Computed values

Compound	Symmetry	Theory	Interband ε_2 averaged over 800–2500 nm
Hf3Rh5	No. 65	DFT-r2SCAN	38